wurtzite LiF (space group P63mc)
functional: DFT-PBE
lowest zone-center optical phonon frequency (negative if imaginary): 143.5 cm^-1
mean electronic dielectric constant ε∞: 1.869
long-wavelength refractive index n∞ averaged over polarisation directions: 1.367
birefringence (ne − no): 0.007
experiment: LiF (Fm-3m): refractive index = 1.3915 (single crystal, at 589 nm, 293 K); LiF (phase not stated): electronic permittivity = 1.96 (4 K)

InGaAl2Sb4 (space group R3m)
functional: DFT-PBEsol
lowest zone-center optical phonon frequency (negative if imaginary): 30.57 cm^-1

ZrN (space group P63/mmc)
functional: DFT-r2SCAN
lowest zone-center optical phonon frequency (negative if imaginary): 129.5 cm^-1

CdSn4S2Te3 (space group I4mm)
functional: PET-MAD-S 1.6 (machine-learned potential)
lowest zone-center optical phonon frequency (negative if imaginary): -117.4 cm^-1

Sc5Al2N7 (space group R-3m)
functional: PET-OMat-S (machine-learned potential)
lowest zone-center optical phonon frequency (negative if imaginary): 95.62 cm^-1

SnSiGe2O8 (space group P2/m), +3.38% shear strain between [001] and [010]
functional: PET-MAD-S 1.6 (machine-learned potential)
lowest zone-center optical phonon frequency (negative if imaginary): 149.0 cm^-1

Ga4As3Bi (space group Pmm2)
functional: DFT-PBEsol
lowest zone-center optical phonon frequency (negative if imaginary): 36.66 cm^-1

Si (space group C2/m), under biaxial strain of +1.6% in the (001) plane
functional: DFT-r2SCAN
lowest zone-center optical phonon frequency (negative if imaginary): 104.8 cm^-1